Compound; Functional; Work of separation [J m⁻²]; Closest atomic contact across the interface [Å]; Interface dipole potential [eV]
P-3m1 HfS2(0001) covered by I-42d AgAlS2(110); r²SCAN+rVV10; 0.21; 3.34; 0.00